| Formula | Space group | Case | Method | Remark | Mean density of states in a window of roughly ±0.4 eV centred on EF [states/eV per atom] |
|---|---|---|---|---|---|
| WTiTe4 (tungsten titanium telluride) | #187 | Bi at the Te position (next to 3 Ti), with 25% bismuth | rev-vdW-DF2 | doubtful: the average over energy may be far from the value at the Fermi level itself, and can even change the other way | 0.425 |
| Pd6SiGe2 | P-6 | - | r²SCAN | - | 0.217 |
| Ti-Zn-Rh compound Ti2Zn3Rh3 | #69 | - | PBE | - | 0.563 |
| delta′-NbN | P63/mmc | - | PBE | - | 0.212 |
| PtPd2NiGe4 (platinum palladium nickel germanide) | #6 | - | r²SCAN | - | 0.292 |
| Zr2NbMoC4 | P-1 | B substituting for C (next to 2 Mo, 1 Nb and 3 Zr), 1 in 16 | r²SCAN | - | 0.342 |
| Hf-Zr compound HfZr4 | #187 | neutral Hf monovacancy, 40 atoms/cell | r²SCAN | - | 0.984 |
| yttrium disilicide | #191 | - | PBEsol | - | 0.523 |